Formula	Symmetry	Method	Result
CuPt2Ge4	R-3m	DFT (r2SCAN)	shortest Pt–Ge bond length 2.50 Å; shortest Pt–Cu bond length 2.54 Å; shortest Cu–Ge bond length 2.63 Å
Fe6MgP4	P-6m2	DFT (r2SCAN)	worst-axis resistivity scaling figure of merit ρ0 × λ 41.9 ×10⁻¹⁶ Ω m²; spin polarization of the current -44 %
BiSmSr2O6	P2_1/c	DFT (r2SCAN)	electron effective mass mn* (density of states) 0.57 m_e; conduction band effective density of states Nc at 300 K 1.1e+19 cm⁻³; energy offset of the second conduction band from the first 0.26 eV; valence-band hole effective mass 4.3 m_e; density of states effective mass of holes 8.8 m_e; effective density of states in the valence band at 300 K 6.5e+20 cm⁻³
ZnV4C2S	P-6m2	DFT (r2SCAN)	electric field gradient Vzz at Zn -6.78 ×10²¹ V/m²; zinc electric field gradient (EFG) asymmetry parameter 0.00; Zn quadrupolar coupling constant CQ (absolute value) 20.0 MHz; highest Zn NQR frequency 6.00 MHz; electric field gradient Vzz at C 0.38 ×10²¹ V/m²; carbon electric field gradient (EFG) asymmetry parameter 0.00
WNaCsS4	P2_1/m	r²SCAN+rVV10	energy above the ground-state hull 4 meV per atom; cohesive energy per atom 4.32 eV per atom; calculated density 3.87 g/cc; E_form (SOC) -1.083 eV per atom
Bi3In12Sb	P4/mmm	r²SCAN+rVV10	plasma energy ħω_p 7.16 eV; root-mean-square Fermi velocity 10.6 ×10⁵ m/s; resistivity–mean free path product (ρλ) 11.0 ×10⁻¹⁶ Ω m²; smallest intraband plasma frequency 6.37 eV; maximum plasma frequency 7.53 eV; figure of merit ρλ along the optimal transport axis 10.1 ×10⁻¹⁶ Ω m²
C24H16Cd2N18	P-1	r²SCAN+rVV10	density of states effective mass of holes 13 m_e; effective density of states in the valence band at 300 K 1.2e+21 cm⁻³; energy offset between the first and second valence bands 0.03 eV
CrSrF5	C2/c	r²SCAN+U	C46 -12.7 GPa
NbThN3	Cmcm	DFT (r2SCAN)	mean Bader charge on thorium atoms 2.56 e; mean Bader charge on niobium atoms 2.29 e; mean Bader charge on nitrogen atoms -1.62 e
NpU2Na3N6	C2/m	DFT (r2SCAN)	magnetic moment per atom 0.33 Bohr magnetons per atom
InY2LaN	P4/mmm	DFT (r2SCAN)	avg. Bader vol. (La) 23.7 Å^3; avg. Bader vol. (Y) 18.2 Å^3; avg. Bader vol. (In) 43.9 Å^3; avg. Bader vol. (N) 16.0 Å^3
Ba7B4Se13	C2/c	r²SCAN+rVV10	bulk/shear modulus ratio 1.82; vl 3.43 km/s; shear wave velocity 1.93 km/s; average acoustic velocity 2.14 km/s; Debye temperature TD 208 K; minimum lattice contribution to the thermal conductivity 0.43 W m-1 K-1